First-principles data

Q: What does r2SCAN give for BrFePRb (space group Cc, #9) (remark: doubtful)?
A: The N(E) within ~0.2 eV of EF is 0.549 states/eV per atom.

Q: What does PBE+D3(BJ) give for MoSeTe (space group R3m, #160)?
A: The a is 3.395 Å, the c is 19.72 Å, the ρ is 7.655 g/cc, the avg. NN distance rNN is 2.597 Å, the min. Te–1NN distance is 2.710 Å and the longest Te bond length in the first coordination shell is 2.710 Å.